First-principles data

1. amorphous SiO2 surface with an OH density of 4.1 nm⁻², reaction O-H* + HfI4 → O-HfI3* + HI at a full inhibitor layer of butylphosphonic acid (bound by BuPO3H2 + OH* → PC4H10O3* + H2O; 3.4 per nm²), 1.45 nm² periodic slab, gas held at 10 Pa: transition-state theory on optB88-vdW//r2SCAN+rVV10 (remark: not checked against measurements; an unconfirmed saddle; one patch of a glass that a learned potential made; the separated products may be too high; the slab has a lower form; with estimated vibrations) base-10 logarithm of the per-site net rate in s⁻¹ at 150 °C, assuming no competing reactions -18.4, base-10 logarithm of the per-site net rate in s⁻¹ at 250 °C, assuming no competing reactions -12.4, base-10 logarithm of the per-site net rate in s⁻¹ at 350 °C, assuming no competing reactions -8.8